Cd3Lu in Fm-3m, #225, 3 GPa / r2SCAN / density of states within about 0.2 eV of the Fermi energy 0.294 states/eV per atom / mean carrier speed at the Fermi energy 9.362 10⁵ m/s